{"formula": "Ba2SrMg", "sg": "P4mm", "case": "(110) surface, 12.0 Å film", "xc": "GGA-PBEsol", "surface energy [J/m²]": 0.40}
{"formula": "VRuRhZn(110) surface", "sg": "F-43m, No. 216", "case": "6.3-Å-thick slab", "xc": "r2SCAN+SOC", "surface energy [J/m²]": 2.48}
{"formula": "RbVBr3", "sg": "P63/mmc", "case": "(10-10) surface, 19.0 Å film", "xc": "SevenNet-0 (machine-learned potential)", "surface energy [J/m²]": 0.04}
{"formula": "Ti2NAs(11-20) surface", "sg": "R3m, No. 160", "case": "4.7-Å-thick slab", "xc": "HSE", "remark": "doubtful: it includes the strain energy of another functional's geometry", "surface energy [J/m²]": 1.76}